DFT results

formula & symmetry & theory & remark & result \\
\hline
Na$_3$AlAs$_2$ & Ibam & HSE06 + spin-orbit coupling & - & ratio of a-axis electrical conductivity to relaxation time at 900 K without doping 0.00037 ×10¹⁸ per Ω m s; relaxation-time-normalized electrical conductivity of the undoped crystal parallel to the b axis at 900 K 0.00028 ×10¹⁸ per Ω m s; intrinsic σ/τ along c at 900 K 0.00049 ×10¹⁸ per Ω m s \\
CuNbF$_6$ & Fm$\bar{3}$m & r²SCAN & has imaginary modes & most negative vibrational frequency of the lattice -55 cm⁻¹; maximum phonon frequency 666 cm⁻¹; highest Γ-point LO phonon wavenumber 640 cm⁻¹ \\